A neutral Se interstitial in Y4ZnSe3 (Pm-3m, No. 221) (32-atom simulation cell, with respect to the elemental phases) was studied in LDA (remark: doubtful: it includes the strain energy of another functional's geometry), where its defect formation energy equals -0.3 eV.
A neutral Sb monovacancy (site 1 of 4) in ordered In0.5Al0.5As0.5Sb0.5 (Cm, No. 8) (32-atom simulation cell, with respect to the elemental phases) was studied in rMS-RPBEl (remark: doubtful: it includes the strain energy of another functional's geometry), where its defect formation energy equals 2.6 eV.
A neutral Br monovacancy (site 2 of 2) in CsK2Br3 (Immm, No. 71) (30-atom simulation cell, with respect to the elemental phases) was studied in PBEsol, where its defect formation energy equals 4.1 eV.
A neutral H interstitial in YCoSb2 (P4/nmm) (32-atom cell, from the pure elements) was studied in BEEF-vdW (remark: doubtful: it includes the strain energy of another functional's geometry), where its defect formation energy equals 0.7 eV.
A neutral Hf-on-Mg antisite in MgHfNi4 (F-43m, No. 216) (24-atom simulation cell, with respect to the elemental phases) was studied in HSE06 (remark: doubtful: it includes the strain energy of another functional's geometry), where its defect formation energy equals -0.2 eV.
Within r²SCAN, a neutral F interstitial in CaAgF4 (C2/c) (24-atom cell, from the pure elements) is found to have a defect formation energy of -1.3 eV.
Within MACE-MPA-0 (machine-learned potential), a neutral Hf interstitial in ordered Hf0.25Zr0.75O2 (C222, No. 21) (36-atom simulation cell, with respect to the elemental phases) (remark: doubtful: a label or description may not fit the structure that was computed) is found to have a defect formation energy of 1.5 eV.
Within optB88-vdW, a neutral C interstitial in Ti4Rh3 (R-3) (28-atom cell, Rh-rich) (remark: doubtful: it includes the strain energy of another functional's geometry) is found to have a defect formation energy of -0.2 eV.
A neutral Ti monovacancy (12-fold site) in TiW (R3, No. 146) (32-site supercell, μ_W at the W-rich limit) was studied in r²SCAN, where its defect formation energy equals 3.0 eV.
A neutral Ru-on-Ti antisite (site 3 of 4) in Ti4TaRu3Cu2 (Cm, No. 8) (30-atom simulation cell, with respect to the elemental phases) was studied in HSE06 (remark: doubtful: it includes the strain energy of another functional's geometry), where its defect formation energy equals 1.5 eV.
Within PBEsol, a neutral Ti monovacancy (site 1 of 2) in Ti3Pt3GeSi2 (Imm2, No. 44) (36-atom simulation cell, with respect to the elemental phases) is found to have a defect formation energy of 4.4 eV.
A neutral Mn-on-Au antisite (site 2 of 3) in MnAu5Cu2 (Pbam, No. 55) (32-atom simulation cell, with respect to the elemental phases) was studied in PBEsol, where its defect formation energy equals 0.4 eV.
A neutral Ga monovacancy (site 4 of 6) in Ga6Al2N5P3 (Pm, No. 6) (32-atom simulation cell, with respect to the elemental phases) was studied in MACE-MPA-0 (machine-learned potential), where its defect formation energy equals 2.2 eV.
A neutral Sn vacancy in CaLa2CSn (P4/mmm) (30-atom cell, from the pure elements) was studied in HSE06 (remark: doubtful: it includes the strain energy of another functional's geometry), where its defect formation energy equals 3.6 eV.
Within r²SCAN, a neutral Ti-on-Ta antisite (next to 1 Ti and 7 W) in TiTa6W5 (Immm, No. 71) (24-atom simulation cell, with respect to the elemental phases) is found to have a defect formation energy of 0.3 eV.
A neutral Ru-on-Rh antisite in TaRu2Rh (P4/mmm, No. 123) (32-atom simulation cell, with respect to the elemental phases) was studied in HSE06 (remark: doubtful: it includes the strain energy of another functional's geometry), where its defect formation energy equals 0.8 eV.
A neutral P-on-Sb antisite (site 2 of 3) in In8P5Sb3 (Pm) (32-atom cell, from the pure elements) was studied in HSE06 (remark: doubtful: it includes the strain energy of another functional's geometry), where its defect formation energy equals -0.4 eV.
Within r²SCAN+SOC, a neutral Se interstitial in Sc6Te2Se (C2/m, No. 12) (27-atom simulation cell, with respect to the elemental phases) (remark: doubtful: it includes the strain energy of another functional's geometry) is found to have a defect formation energy of -1.3 eV.
A neutral Nb-on-Zr antisite (site 1 of 3) in Zr3NbAl2C2 (P3m1, No. 156) (32-atom simulation cell, with respect to the elemental phases) was studied in r²SCAN+SOC, where its defect formation energy equals 0.4 eV.
A neutral Co monovacancy in SrCoSi (P4/nmm, No. 129) (24-atom simulation cell, with respect to the elemental phases) was studied in HSE06 (remark: doubtful: it includes the strain energy of another functional's geometry), where its defect formation energy equals 1.2 eV.
Within PBEsol, a neutral Zn monovacancy in SrZn2F6 (C2/m, No. 12) (36-atom simulation cell, with respect to the elemental phases) (remark: doubtful) is found to have a defect formation energy of 7.4 eV.
Within PBEsol, a neutral La vacancy in MgLaNi2Si2 (P-3m1) (24-atom cell, from the pure elements) is found to have a defect formation energy of 4.4 eV.
A neutral Al vacancy (next to 6 Al, 2 Au and 6 Pd) in Pd5AuAl6 (P2/m) (24-atom cell, from the pure elements) was studied in MACE-MPA-0 (machine-learned potential), where its defect formation energy equals 1.1 eV.
A neutral Cl vacancy (site 2 of 2) in KLaIn2Cl6 (R3) (30-atom cell, from the pure elements) was studied in HSE06, where its defect formation energy equals 3.9 eV.
A neutral Nb vacancy in TaNbW6 (P4/mmm) (32-atom cell, from the pure elements) was studied in PBEsol, where its defect formation energy equals 4.5 eV.
A neutral Ta-on-Nb antisite in Ti2Ta4Nb (P-1, No. 2) (35-atom simulation cell, with respect to the elemental phases) was studied in PET-MAD-S 1.6 (machine-learned potential), where its defect formation energy equals 0.0 eV.
Within PET-OMat-S (machine-learned potential), a neutral V interstitial in Ag3Mn3VSe8 (R-3m) (30-atom cell, from the pure elements) is found to have a defect formation energy of 0.2 eV.
A neutral Ti monovacancy in TiCuAl (I4mm, No. 107) (27-atom simulation cell, with respect to the elemental phases) was studied in vdW-DF-C09 (remark: doubtful: it includes the strain energy of another functional's geometry), where its defect formation energy equals 2.7 eV.
Within MACE-MPA-0 (machine-learned potential), a neutral N monovacancy (next to 1 Al and 5 Sc) in ordered Sc0.5In0.375Al0.125N (Pm, No. 6) (32-atom simulation cell, with respect to the elemental phases) is found to have a defect formation energy of 3.8 eV.
Within mBEEF, a neutral Sn vacancy in La3CoAl3Sn2 (P31m) (27-atom cell, from the pure elements) (remark: doubtful: it includes the strain energy of another functional's geometry) is found to have a defect formation energy of 1.9 eV.
A neutral S monovacancy (site 2 of 4) in a sheet of ordered Hf0.6Ti0.4S0.8Se1.2 (30-atom simulation cell, with respect to the elemental phases) was studied in r²SCAN, where its defect formation energy equals 3.2 eV.
Within PBEsol, a neutral Sr interstitial in SrPdF6 (R-3, No. 148) (32-atom simulation cell, with respect to the elemental phases) is found to have a defect formation energy of -6.4 eV.